DFT results

When glassy Ge24P14Te33Se29 (at.%) is calculated with r2SCAN with HSE06's shift (remark: a learned potential made the glass), the index of refraction (n) for 1550 nm light is 3.323.
When amorphous Ge16Te38Se28S18 is calculated with r2SCAN with HSE06's shift (remark: a learned potential made the glass), the index of refraction (n) for 1550 nm light is 3.212.
When glassy Ge15Sb45Te27Se13 (at.%) is calculated with r2SCAN with HSE06's shift (remark: a learned potential made the glass), the index of refraction (n) for 1550 nm light is 5.066.
We ran r2SCAN with HSE06's shift on amorphous Ge15Te85 (remark: a learned potential made the glass) and found that its index of refraction (n) for 1550 nm light is 4.587.